First-principles data

compound, symmetry, case, theory, remark, surface energy [J/m²]
WPt4Cu3, I4/mmm, "(100) surface, 7.8 Å thick", EAM (force field), -, 2.36
Pt2NiIn4, R-3m, "(10-11) surface, 3.6 Å thick", PBEsol, -, 0.87
Zr4AuAs, P4/mcc, "(101) surface, 6.3 Å thick", LDA, doubtful: it includes the strain energy of another functional's geometry, 2.00
MnRh5Cu2, I4/mmm, "(100) surface, 9.4 Å film", PET-OMat-S (machine-learned potential), -, 2.12
EuAu2Ge2, I4/mmm, "(100) surface, 4.4 Å thick", PBEsol, -, 0.94
TaCo5Al4, P4/mmm, "(101) surface, 8.2 Å thick", PBEsol+SOC, doubtful: it includes the strain energy of another functional's geometry, 3.17
LaInO3, P2_1/m, "(010) surface, 6.1 Å thick", HSE06, -, 0.88
Sc2MnC2, C2/m, "(010) surface, 9.3 Å thick", SOGGA, doubtful: it includes the strain energy of another functional's geometry, 1.63
ZrAg4, Immm, "(001) surface, 14.5 Å thick", PBEsol, -, 1.06
SnGeO4, C2/m, "(001) surface, 7.4 Å film", PBEsol, -, 0.56
half-Heusler TiIrAs, -, "(110) surface, 10.4 Å thick", MACE-MPA-0 (machine-learned potential), -, 1.64
Rb2AgTaS4, Fddd, "(010) surface, 13.5 Å thick", r²SCAN+SOC, doubtful: it includes the strain energy of another functional's geometry, 0.22
Mg6AuZn, I4/mmm, "(100) surface, 9.1 Å film", MACE-MPA-0 (machine-learned potential), -, 0.68
Ga3NP2, I-4m2, "(100) surface, 7.3 Å thick", PBEsol+D3, doubtful: it includes the strain energy of another functional's geometry, 1.07
Cs3ReO4, I-42m, "(100) surface, 13.4 Å thick", MACE-MPA-0 (machine-learned potential), -, 0.21
RuIrCu, P4/nmm, "(001) surface, 10.8 Å thick", PBEsol, -, 3.52
PtPd2Ge4, R-3m, "(10-11) surface, 13.5 Å film", r²SCAN+SOC, doubtful: it includes the strain energy of another functional's geometry, 0.82
Fe3Ga2, R-3m, "(10-11) surface, 13.5 Å thick", HSE06, doubtful: it includes the strain energy of another functional's geometry, 1.25
KCl2, C2/m, "(010) surface, 8.6 Å thick", TPSS, doubtful: it includes the strain energy of another functional's geometry, 0.24
MnCo5, P4/mmm, "(110) surface, 5.2 Å thick", PET-OMat-S (machine-learned potential), -, 2.55
SrZnGa, P6_3/mmc, "(11-20) surface, 9.1 Å thick", HISS+SOC, doubtful: it includes the strain energy of another functional's geometry, 0.90
MgHfBi, P4/nmm, "(100) surface, 8.7 Å thick", HSE06, doubtful: it includes the strain energy of another functional's geometry, 1.11
TlInF3, I4/mmm, "(101) surface, 12.7 Å thick", r²SCAN+rVV10, -, 0.79
Mg4Rh5Ge, P4/mmm, "(110) surface, 8.6 Å thick", PET-OMAD-S (machine-learned potential), -, 1.54
ordered TiIn0.8Al0.2, P4/mmm, "(101) surface, 11.6 Å thick", HSEsol, doubtful: it includes the strain energy of another functional's geometry, 1.90
TaSi2C3, Cmc2_1, "(110) surface, 14.7 Å thick", r2SCAN, -, 2.49
Ca4Sb2N, I4/mmm, "(100) surface, 11.8 Å thick", HSE06, doubtful: it includes the strain energy of another functional's geometry, 0.73
RuRh2Pd, R-3m, "(11-20) surface, 6.7 Å thick", HSE06, doubtful: it includes the strain energy of another functional's geometry, 2.39
Co2AgCu, R-3m, "(11-20) surface, 7.7 Å film", PET-OMat-S (machine-learned potential), -, 1.28
ZrTa3Ga2, Fmm2, "(110) surface, 8.9 Å thick", HISS, doubtful: it includes the strain energy of another functional's geometry, 2.58
Ba2CuZn, P6_3/mmc, "(10-10) surface, 11.5 Å thick", PBEsol, -, 0.64
LaIr2Al2, P4/nmm, "(100) surface, 8.5 Å thick", r2SCAN, -, 1.63